With DFT-HSE06, we obtain for Sr2TaNbN2O4 (I4) a Debye temperature from elastic constants of 516.0 K.
With WC, we obtain for Fe7Co (P4/mmm) a magnetic moment of 2.18 μ_B/atom.
With DFT-HSE06, we obtain for a (100)-oriented film of Pd4Au5 (t_film ≈ 8 Å, surface ∥ parent {110}_cubic, outermost Au → Ag) a work function of 4.66 eV.
With DFT-PBEsol, we obtain for a lead substitutional on scandium (Pb_Sc) in Sc3GaO6 (R-3) (1 of 12 replaced) a total magnetization of the cell of 0.955 μ_B and a largest local magnetic moment (spin contribution) of 0.175 μ_B.
Calculations on the (110) surface of ScTiCu4Al2 (I41/amd) (10.7 Å film) with DFT-HSE06 yield a work function of 4.21 eV.
Calculations on Sr2UCu2S5 (C2/m) with PBEsol+SOC (remark: doubtful: the moment doesn't fit the electron count, so bands are partly filled on this k-mesh) yield a largest local magnetic moment (spin contribution) of 1.613 μ_B and a maximum magnitude of the site-projected orbital moment of 1.991 μ_B.
Calculations on a ruthenium substitutional on rhodium (Ru_Rh) (next to 8 Rh and 4 V) in VRh6Ga (P4/mmm) (1 of 24 replaced) with DFT-r2SCAN yield a length of lattice vector a of 3.793 Å, a unit-cell parameter c of 7.569 Å, a mean dopant–neighbour distance over the 12 closest atoms of 2.649 Å and a relative change in volume per atom of 0.000 %.
With r²SCAN+D3(BJ)-ATM, we obtain for a neutral barium monovacancy (V_Ba) in BaAu2SiSe4 (I222) (relative to the pure elements, supercell of 32 atoms) a formation energy E_f of 6.47 eV.
With r²SCAN+D3(BJ)-ATM, we obtain for a neutral Ta-on-Nb antisite in TaNb2WS8 (Imm2) (24-atom cell, from the pure elements) (remark: doubtful: the cells may differ in a second way, such as a distortion that only some of them made, so their differences needn't come from the stated change) a formation energy E_f of -0.08 eV.
Calculations on a strontium substitutional on titanium (Sr_Ti) (12-fold site) in Ti5Se4 (I4/m) (1 of 15 replaced) with DFT-r2SCAN yield an energy of substitution of 3.77 eV.
Calculations on Pb3Mg2Se2Te3 (Immm) with B1WC yield a calculated E_gap of 1.55 eV.
With MS-PBEl, we obtain for a neutral indium monovacancy (V_In) in AgIn2 (Fm-3m) (simulation box of 24 atoms) a DOS near E_F (about ±0.4 eV) of 0.362 states/eV per atom.
With DFT (LDA), we obtain for the (010) face of YAgSnTe3 (P2_1/m) (8.5 Å slab) an IP of 5.31 eV.
With HISS, we obtain for a neutral scandium monovacancy (V_Sc) in CaScS2 (R-3m) (simulation box of 28 atoms) a DOS near E_F (about ±0.4 eV) of 0.281 states/eV per atom.
Calculations on the (001) face of VGa2Al8 (P-1) (6.9 Å slab) with DFT-r2SCAN yield a calculated E_gap of 0.00 eV.
With DFT (LDA), we obtain for the (110) face of RbInPo (Cmcm) (8.9 Å slab) an IP of 4.18 eV.
Calculations on SrZn (Pnma) with PET-MAD-S 1.6 (machine-learned potential) yield a formation energy of -0.21 eV atom⁻¹.
Calculations on a chlorine substitutional on selenium (Cl_Se) (next to 4 Zn) in CdZn3Se2Te2 (Pmm2) (1 of 8 replaced) with DFT (LDA) yield a calculated largest energy gap near the Fermi level of 0.531 eV and a calculated HOMO-LUMO energy gap ΔE_HL of 0.000 eV.
Calculations on the (100) surface of Sr2Cu2CoO2Se2 (I4/mmm) (3.9 Å film) with DFT-HSE06 yield a magnetic moment of 0.31 μ_B/atom.
Calculations on the (100) surface of HfCoSi (I4/mmm) (7.4 Å film) with DFT-r2SCAN yield a work function of 4.24 eV.
With r²SCAN+rVV10, we obtain for Al2C (P-3m1) a DOS near E_F (about ±0.4 eV) of 0.144 states/eV per atom.
With r²SCAN+SOC, we obtain for Ag7Al3 (Pm) (remark: doubtful) a DOS near E_F (about ±0.4 eV) of 0.239 states/eV per atom.
Calculations on AgCuZn2 (R-3m) with DFT-PBEsol yield an atomic volume of 14.0 Å^3/atom.
Calculations on a gallium substitutional on tin (Ga_Sn) in SnSi3 (C2/m) (Ga doping level: 12.5%) with DFT (LDA) yield a DOS near E_F (about ±0.4 eV) of 0.155 states/eV per atom.